Crystal  Symmetry  Method  Remark  ΔHf [eV per atom]
TiVC  Cmmm, no. 65  HSE06  doubtful: it includes the strain energy of another functional's geometry  -0.7
Al5Bi2AsSb2  R3m, no. 160  r2SCAN  -  -0.2
MoNAs  Cmc2_1, no. 36  PBEsol  -  -0.2
Sc4As3Te  Cmmm  MS0  doubtful: it includes the strain energy of another functional's geometry  -1.4
ZnCoB  P4/nmm, no. 129  MS-PBEl  doubtful: it includes the strain energy of another functional's geometry  0.0
Cs2NaInH6  Fm-3m, no. 225  MS-PBEl  -  -0.1
ordered Fe5Si0.5Ge0.5  C2/m, no. 12  SevenNet-l3i5 (machine-learned potential)  -  -0.2
GeSi5C2  Amm2  LDA  doubtful: it includes the strain energy of another functional's geometry  0.3
LuInGa  P-6m2, no. 187  r2SCAN  -  -0.5
CdZnIn4O8  R3m, no. 160  optPBE-vdW  -  -1.6
Sc3In2Al2N7  R-3m, no. 166  r2SCAN  -  -1.2
Pb2MgSe2Te  Immm, no. 71  SevenNet-0 (machine-learned potential)  -  -0.7